According to GGA-PBEsol, BClN2Zn2 (space group No. 15) has a hole eff. mass (directional harmonic avg.) of 1.194 m0, a VRH shear modulus G of 31.97 GPa, a VRH Young's modulus of 85.83 GPa, a Voigt-Reuss-Hill Poisson ratio ν_VRH of 0.342 and a longitudinal sound velocity vl (polycrystalline) of 5.687 km/s.